{"formula": "BeCd₂SeTe₂", "sg": "Imm2, No. 44", "xc": "PET-OMat-S (machine-learned potential)", "remark": "without LO-TO splitting", "highest phonon wavenumber at q = 0 (without LO–TO splitting) [cm-1]": 430}
{"formula": "CaNiSi₂", "sg": "P6₃/mmc, No. 194", "case": "(112̄0) facet, slab thickness = 5.8 Å", "xc": "r2SCAN+rVV10", "calculated electronic band gap [eV]": 0.00}
{"formula": "Pd4Ag5Sn3", "sg": "P3m1", "case": "As substituting for Sn (next to 6 Ag and 6 Sn), 1 in 12", "xc": "r²SCAN", "cell parameter a [angstrom]": 3.087, "length of lattice vector c [angstrom]": 26.56, "average distance from the impurity site to the 12 nearest atoms [angstrom]": 3.050, "change in average atomic volume [%]": -0.843}
{"formula": "Pb2CdSeTe2", "sg": "P3m1", "case": "(11-20) surface, 10.9 Å film", "xc": "HSE", "calculated electronic band gap [eV]": 1.55}